{"compound": "ilmenite-type LiAsO3", "space_group": "R-3", "system": "N substituting for O, 1 in 24", "method": "GGA-PBEsol", "net μ_spin per cell [Bohr magnetons]": 0.999, "max. atomic spin moment ms [Bohr magnetons]": 0.565}
{"compound": "SnMgO2(010) surface", "space_group": "No. 11", "system": "7.0 Å film", "method": "r²SCAN", "remark": "doubtful: it includes the strain energy of another functional's geometry", "E_surf [J/m2]": 0.86}
{"compound": "CdAl4", "space_group": "No. 166", "method": "SevenNet-0 (machine-learned potential)", "lowest optical phonon frequency at Γ (imaginary shown as negative) [cm⁻¹]": 26.35}
{"compound": "Zn6S3SeTe2", "space_group": "No. 25", "system": "H_i[0] defect, 24-atom cell", "method": "HSE06", "calculated largest Eg near the Fermi energy [eV]": 1.071, "calculated ε(lowest unoccupied) − ε(highest occupied) [eV]": 0.000}
{"compound": "Li2CrO3", "space_group": "No. 9", "method": "GGA-PBE", "near-Fermi-level density of states (DOS, window half-width ≈ 0.4 eV) [states/eV per atom]": 0.372, "spin polarization near EF [%]": 99.91, "max. atomic spin moment ms [Bohr magnetons]": 1.681}
{"compound": "Fe3Co2Ni(100) surface", "space_group": "No. 65", "system": "3.8 Å film", "method": "GGA-PBEsol", "net magnetization [μB/atom]": 2.14}
{"compound": "NbWS3Se", "system": "two-dimensional structure", "method": "GGA-PBEsol", "a [Å]": 3.261, "cell parameter along the b axis [Å]": 5.655, "height difference Δz between the highest and lowest atoms [Å]": 3.268}
{"compound": "Pt2SSe3", "space_group": "No. 156", "system": "V_S[0] defect, 24-atom cell, from the pure elements", "method": "SevenNet-l3i5 (machine-learned potential)", "remark": "doubtful: it includes the strain energy of another functional's geometry", "formation energy [eV]": 0.78}
{"compound": "AlBNP", "space_group": "P3m1", "system": "neutral H interstitial, 36-atom cell", "method": "HSE06", "remark": "doubtful", "calculated largest Eg near the Fermi energy [eV]": 1.289, "net μ_spin per cell [Bohr magnetons]": 0.000, "max. atomic spin moment ms [Bohr magnetons]": 0.000}
{"compound": "BaCuP", "space_group": "P63/mmc", "method": "PET-OMAD-S (machine-learned potential)", "formation energy [eV/atom]": -0.76}
{"compound": "ScAg2(001) surface", "space_group": "No. 139", "system": "17.9 Å film", "method": "GGA-PBE", "E_surf [J/m2]": 1.27}
{"compound": "As2Se3", "space_group": "No. 12", "system": "two-dimensional structure, 3 layers", "method": "rev-vdW-DF2", "ionisation energy [eV]": 5.25}
{"compound": "Co", "system": "(111) slab, about 10 Å thick", "method": "r²SCAN", "remark": "doubtful: a missing or small moment may come from starting with too little spin, or none", "near-Fermi-level density of states (DOS, window half-width ≈ 0.2 eV) [states/eV per atom]": 2.244}
{"compound": "HfWO4", "space_group": "No. 65", "system": "Mo_W defect, 1 in 4", "method": "GGA-PBEsol", "remark": "doubtful", "net μ_spin per cell [Bohr magnetons]": 0.899}
{"compound": "Zn2Hg2S3Se", "space_group": "No. 25", "system": "V_Se[0] defect, 32-atom cell, from the pure elements", "method": "r²SCAN", "remark": "doubtful: it includes the strain energy of another functional's geometry", "formation energy [eV]": 1.89}
{"compound": "Mg3Zn2CdS3Se3", "space_group": "No. 8", "method": "PET-MAD-S 1.6 (machine-learned potential)", "Voigt–Reuss–Hill shear modulus [GPa]": 22.16, "VRH Young's modulus [GPa]": 58.74, "highest phonon frequency at q = 0 for the cell used in the calculation [cm⁻¹]": 345.7, "ΔE_mix vs. R3m MgZnSSe and R3m MgCdSSe [meV atom⁻¹]": -4.400, "ν_VRH": 0.325, "longitudinal acoustic velocity (polycrystalline average) [km s⁻¹]": 4.748}
{"compound": "LiCl", "space_group": "No. 71", "system": "Se_Cl defect, under +1.5% of biaxial strain in the (110) plane, 1 in 27", "method": "PBEsol+D3(BJ)", "net μ_spin per cell [Bohr magnetons]": 1, "max. atomic spin moment ms [Bohr magnetons]": 0.455}
{"compound": "YGaAlN3", "space_group": "No. 8", "method": "GGA-PBE", "a [Å]": 5.858, "cell parameter along the b axis [Å]": 10.26, "unit cell dimension c [Å]": 5.228, "ρ_calc [g/cm3]": 4.813, "nearest-neighbor distance averaged over all atoms [Å]": 1.981, "β (conventional cell) [deg]": 90.09}
{"compound": "ScAlN2(001) surface", "space_group": "No. 141", "system": "8.3 Å film", "method": "GGA-PBE", "remark": "doubtful: it includes the strain energy of another functional's geometry", "E_surf [J/m2]": 1.40}
{"compound": "InY2AlN4(11-20) surface", "space_group": "No. 156", "system": "5.4 Å film", "method": "GGA-PBEsol", "EA [eV]": 2.95}
{"compound": "wurtzite ZnSe", "space_group": "P63mc", "system": "(10-10) surface, 6.9 Å film", "measured": "ZnSe (F-43m): surface energy = 0.6 J/m² ((110) face, fracture energy, fracture experiments)", "method": "GGA-PBEsol", "E_surf [J/m2]": 0.36}
{"compound": "Zr2InC MAX phase", "space_group": "No. 194", "system": "Ge_In defect, 1 in 8", "method": "SevenNet-0 (machine-learned potential)", "substitution energy [eV]": -0.15}
{"compound": "VNiF", "space_group": "R3m", "method": "PET-OMAD-S (machine-learned potential)", "incompressibility [GPa]": 176}
{"compound": "Hf2ZrS6", "space_group": "No. 12", "system": "two-dimensional structure, 2 layers", "method": "LDA", "reciprocal of the direction-averaged inverse hole effective mass [m0]": 0.234}
{"compound": "beta-Sn(100) surface", "system": "14.8 Å film", "measured": "work function = 4.4 eV ((100) face)", "method": "GGA-PBE", "vacuum work function [eV]": 4.11}
{"compound": "Hf3Se5S", "space_group": "No. 157", "method": "PET-OMat-S+D3(BJ) (machine-learned potential)", "cell volume per atom [Å³/atom]": 23.9}
{"compound": "ScInN2", "space_group": "No. 160", "method": "GGA-PBEsol", "remark": "doubtful", "reciprocal of the direction-averaged inverse hole effective mass [m0]": 0.942}
{"compound": "fluorite-type CoSi2(110) surface", "space_group": "No. 225", "system": "7.5 Å film", "method": "PW91", "near-Fermi-level density of states (DOS, window half-width ≈ 0.2 eV) [states/eV per atom]": 0.645}
{"compound": "CoNi3Si8", "space_group": "No. 221", "system": "Al_Ni defect, 1 in 6", "method": "GGA-PBEsol", "substitution energy [eV]": 3.36}
{"compound": "t-LaVO4(110) surface", "system": "10.5 Å film", "method": "PET-OMat-S (machine-learned potential)", "E_surf [J/m2]": 0.61}
{"compound": "InSb3Te6", "space_group": "No. 160", "system": "Cl_Te defect (site 2 of 6), 1 in 24", "method": "LDA", "remark": "doubtful: it includes the strain energy of another functional's geometry", "substitution energy [eV]": -0.78}
{"compound": "NaCr2S4(110) surface", "space_group": "No. 10", "system": "11.9 Å film", "method": "GGA-PBE", "vacuum work function [eV]": 4.91}